{"formula": "Si", "case": "defect pair of substitutional In and substitutional In, defect charge -1, electron spin 1/2, symmetry close to trigonal D_3d", "xc": "r2SCAN on HSE06 geometries", "net spin on all the In atoms [electrons]": 0.48, "net spin on all the Si atoms [electrons]": 0.52}
{"formula": "bixbyite In2O3", "sg": "Ia-3", "case": "interstitial O, charge +1, spin 1/2, about C1 symmetry", "xc": "DD-PBE0 on HSE06 geometries", "net spin on all the In atoms [electrons]": -0.01, "net spin on all the O atoms [electrons]": 1.00}